V_O with NH added, near the amorphous SiO<sub>2</sub>/amorphous InGaZnO<sub>4</sub> interface, 0.3 Å into the amorphous SiO2 from interface 1
functional: TASK
remark: one site in one model; a metastable level in HSE06; the passivant doesn't stay bonded at the defect; the same calculation in HSE06 missed its lab check
Fermi level above the amorphous InGaZnO<sub>4</sub> VBM at which charge states +1 and 0 have equal formation energy: 0.68 eV

Ga vacancy near the amorphous Al<sub>2</sub>O<sub>3</sub>/amorphous InGaZnO<sub>4</sub> interface, 2.2 Å into the amorphous InGaZnO4 from interface 1
functional: TASK
remark: one site in one model; a metastable level in HSE06; the glass itself may hold the carrier; includes a wider rearrangement of the stack; the same calculation in HSE06 missed its lab check
Fermi level above the amorphous InGaZnO<sub>4</sub> VBM at which charge states +3 and +2 have equal formation energy: 0.18 eV